Calculated properties

Calculations on La₃LuBiSb₃ (space group Amm2) with DFT (r2SCAN) yield a mean density of states in a window of roughly ±0.2 eV centred on EF of 0.090 states/eV per atom. With DFT (PBEsol), we obtain for Ti3Co3Ge2Si (space group P-62m) (-3% uniaxial strain along [11-20], other dimensions held) a mean density of states in a window of roughly ±0.2 eV centred on EF of 0.765 states/eV per atom, a largest on-site spin moment of 0.000 Bohr magnetons, an energy relative to the unstrained structure of 12.07 meV atom⁻¹ and a uniaxial normal stress (compression negative) of -10.26 GPa. Calculations on Ir₆Ge₂Si (space group P-62m) with DFT (r2SCAN) yield a mean density of states in a window of roughly ±0.2 eV centred on EF of 0.589 states/eV per atom, an elastic tensor component C11 of 295.8 GPa, an elastic tensor component C12 of 385.5 GPa, an elastic tensor component C13 of 188.4 GPa, an elastic tensor component C33 of 491.4 GPa and an elastic tensor component C44 of 101.2 GPa. With DFT (LDA), we obtain for Bi₂RuAlO₆ (space group R-3) a mean density of states in a window of roughly ±0.2 eV centred on EF of 0.503 states/eV per atom, a spin polarization near EF of -73.19 % and a largest on-site spin moment of 0.633 Bohr magnetons.